formula & space group & theory & result & experiment \\
\hline
SnGeF4 & C2221 & DFT (PBE) & theoretical density 3.835 g/cm^3; nearest-neighbor distance averaged over all atoms 2.007 angstrom; unit-cell edge length a 7.216 angstrom; lattice parameter b 7.584 angstrom; unit-cell parameter c 8.460 angstrom; average distance from Sn to its 4 nearest neighbors 2.264 angstrom & - \\
Al5Sb2As3 & Cm & DFT (PBEsol) & theoretical density 3.957 g/cm^3; nearest-neighbor distance averaged over all atoms 2.500 angstrom; unit-cell edge length a 13.78 angstrom; lattice parameter b 4.155 angstrom; unit-cell parameter c 10.17 angstrom; β (conventional cell) 119.6 deg & - \\
Ta5Nb3C2N2 & Pm & r2SCAN meta-GGA & theoretical density 12.48 g/cm^3; nearest-neighbor distance averaged over all atoms 2.173 angstrom; unit-cell edge length a 4.908 angstrom; lattice parameter b 3.107 angstrom; unit-cell parameter c 10.78 angstrom; β (conventional cell) 90.11 deg & - \\
GeSn2Si3N8 & Pm & DFT (PBEsol) & theoretical density 4.762 g/cm^3; nearest-neighbor distance averaged over all atoms 1.790 angstrom; unit-cell edge length a 8.033 angstrom; lattice parameter b 3.087 angstrom; unit-cell parameter c 8.105 angstrom; β (conventional cell) 118.5 deg & - \\
W3MoTe3Se5 & Pm & PBE+D3(BJ) & theoretical density 8.967 g/cm^3; nearest-neighbor distance averaged over all atoms 2.598 angstrom; unit-cell edge length a 6.084 angstrom; lattice parameter b 3.340 angstrom; unit-cell parameter c 13.01 angstrom; average distance from Te to its 3 nearest neighbors 2.779 angstrom & - \\
NaBa2O6Cl & Fm-3m & DFT (PBEsol) & theoretical density 5.492 g/cm^3; nearest-neighbor distance averaged over all atoms 1.992 angstrom; unit-cell edge length a 8.036 angstrom; average distance from Ba to its 12 nearest neighbors 2.858 angstrom & - \\
Al2AsP & P-4m2 & DFT (PBEsol) & theoretical density 3.065 g/cm^3; nearest-neighbor distance averaged over all atoms 2.400 angstrom; average distance from P to its 4 nearest neighbors 2.386 angstrom; average distance from As to its 4 nearest neighbors 2.442 angstrom & - \\
MgSiO3 & C2/m & DFT (PBE) & theoretical density 3.546 g/cm^3; nearest-neighbor distance averaged over all atoms 1.787 angstrom; unit-cell edge length a 10.79 angstrom; lattice parameter b 2.829 angstrom; unit-cell parameter c 6.377 angstrom; β (conventional cell) 105.1 deg & MgSiO3 (phase not stated): density = 3.19 g/cm³ (monoclinic) \\
NiPdPt2Co4O8 & C2/m & DFT (PBE) & theoretical density 9.234 g/cm^3; nearest-neighbor distance averaged over all atoms 1.920 angstrom; unit-cell edge length a 9.848 angstrom; lattice parameter b 5.681 angstrom; unit-cell parameter c 6.757 angstrom; β (conventional cell) 119.0 deg & - \\
Co2RuAl3 & P-3m1 & DFT (PBEsol) & theoretical density 6.949 g/cm^3; nearest-neighbor distance averaged over all atoms 2.459 angstrom; unit-cell edge length a 4.069 angstrom; unit-cell parameter c 4.997 angstrom; average distance from Ru to its 8 nearest neighbors 2.505 angstrom; average distance from Co to its 8 nearest neighbors 2.489 angstrom & - \\
WHfMo2S5Se3 & Pm & PBE+D3(BJ) & theoretical density 6.881 g/cm^3; nearest-neighbor distance averaged over all atoms 2.454 angstrom; unit-cell edge length a 5.718 angstrom; lattice parameter b 3.272 angstrom; unit-cell parameter c 12.27 angstrom; β (conventional cell) 90.75 deg & - \\
PtAuSn6Ge2 & P1 & DFT (PBEsol) & theoretical density 9.170 g/cm^3; nearest-neighbor distance averaged over all atoms 2.724 angstrom; unit-cell edge length a 6.298 angstrom; lattice parameter b 6.386 angstrom; unit-cell parameter c 6.446 angstrom; average distance from Sn to its 4 nearest neighbors 2.893 angstrom & - \\